crystal & space group & case & theory & remark & result \\
\hline
TiTaGe₂Si₂(110) surface & F222, no. 22 & 4.2 Å thick film & DFT (r2SCAN) & - & mean density of states in a window of roughly ±0.2 eV centred on EF 0.489 states/eV per atom \\
AlW₂(001) surface & Fmmm, no. 69 & 13.1 Å thick film & BLYP & - & mean density of states in a window of roughly ±0.2 eV centred on EF 0.843 states/eV per atom \\
TiIn(110) surface & P4/mmm, no. 123 & 10.5 Å thick film & DFT (PBE) & - & mean density of states in a window of roughly ±0.2 eV centred on EF 0.984 states/eV per atom \\
rock-salt YS & Fm-3m & (001) surface, 8.3 Å film & PBE+SOC & - & mean density of states in a window of roughly ±0.2 eV centred on EF 0.344 states/eV per atom \\
Pb3Si2C3 & P3m1 & sheet, 2 layers & DFT-LDA & - & mean density of states in a window of roughly ±0.2 eV centred on EF 0.162 states/eV per atom \\
MnNiP(010) surface & Pnma, no. 62 & 3.4 Å thick film & DFT (PBE) & - & mean density of states in a window of roughly ±0.2 eV centred on EF 0.738 states/eV per atom; spin polarization near EF -53.57 %; largest local spin magnetic moment μ_spin 2.977 Bohr magnetons \\
In & - & (001) slab, approximately 13 Å thick, with Sn on the outermost In sites & WC & - & mean density of states in a window of roughly ±0.2 eV centred on EF 0.353 states/eV per atom \\
rock salt SnAs(001) surface & - & 8.6 Å thick film & DFT (PBE) & doubtful & mean density of states in a window of roughly ±0.2 eV centred on EF 0.633 states/eV per atom \\